First-principles data

We ran GGA-PBEsol on Co3NiSi8 [#65] (-1% uniaxial strain along [010]) and found that its a-axis length is 7.547 angstrom, its lattice parameter b is 10.55 angstrom, its c-axis lattice parameter is 3.778 angstrom, its ρ_calc is 5.083 g cm⁻³, its average distance from each atom to its closest neighbor is 2.292 angstrom and its shortest Co nearest-neighbour distance is 2.287 angstrom.

We ran rSCAN on HfTi3Si4 [Pm] (+1% biaxial strain in the (001) plane) and found that its theoretical band gap is 0.0 eV.

We ran GGA-PBE on GaAlP2 [#115] and found that its a-axis length is 3.896 angstrom, its c-axis lattice parameter is 5.502 angstrom, its ρ_calc is 3.155 g cm⁻³ and its average distance from each atom to its closest neighbor is 2.382 angstrom.

When VW2CN2 [Cm] (+1.5% biaxial strain in the (010) plane) is calculated with GGA-PBEsol, the longest C–X distance (X = first-shell neighbor) is 2.176 angstrom and the lattice strain perpendicular to the (010) planes is -0.747 %.